Calculated properties

Q: What does r2SCAN+rVV10 give for LuCrSe3 [R3c, #161]?
A: The exchange splitting of the conduction band minimum is 1.37 eV.

Q: What does HSE give for PbThO3 [P21/m, #11]?
A: The computed minimum direct band gap is 3.67 eV.

Q: What does r2SCAN+rVV10 give for HgAu2(CN)4 [C2/m, #12]?
A: The mean atomic volume is 17.3 Å3/atom.

Task: estimate the r²SCAN result for TiCoP [Pnma, #62].
Answer: ΔH_f -1.13 eV per atom

Task: estimate the r²SCAN result for Li7N2I [Fd-3m, #227].
Answer: mean atomic volume 13.4 Å3/atom

Task: estimate the r²SCAN result for Ba5O2(O2)3 [I4/mmm, #139].
Answer: mean atomic volume 18.5 Å3/atom

Task: estimate the r²SCAN result for Lu2CuMnO5 [Pmn21, #31].
Answer: magnetization M 0.00 μB per atom

Task: estimate the GGA-PBE result for ZnWO4 [F-43m, #216].
Answer: magnetization M 0.00 μB per atom